Calculated properties

## ordered Hf0.5Zr0.5N (No. 6)
SCAN results
density of states within about 0.4 eV of the Fermi energy: 0.301 states/eV per atom

## fluorite-type CoSi2 (No. 225), Al at the Si position, 1 in 16
GGA-PBE results
density of states within about 0.4 eV of the Fermi energy: 0.395 states/eV per atom